First-principles data

Compound & System & Theory & Result \\
\hline
bond scission of adsorbed CF₃CHO that gives CF₃CO* and H* on ruthenium (0001) & - & RPBE//rev-vdW-DF2 & activation energy (Ea) relative to the adsorbed reactant state 0.21 eV; transition-state energy relative to the gas-phase reactant -0.23 eV \\
(2×2) phase of fcc-site O on Ir(111) at 1/4 ML coverage & intact adsorbed H2O, 0.98 nm⁻² coverage & r2SCAN on r2SCAN+rVV10 geometries & post-adsorption work function φ 5.12 eV \\